B3LYP-D4/C-PCM with 12 explicit outer waters gives [Co(C₂H₄NO₂)₂(H₂O)₂]⁺(aq) (octahedral, singlet, ligand bound by 2 amine N and 2 carboxyl O; ligand, in any protonation state: glycinate) an average Co–O(carboxyl) bond length of 1.885 Å, a mean cobalt–amine nitrogen bond length of 1.956 Å, a d_avg(Co–OH₂) of 1.938 Å, a number of solute–H···OH₂ hydrogen bonds to the outer waters of 7 and a no. of H-bonds accepted from outer H₂O of 4.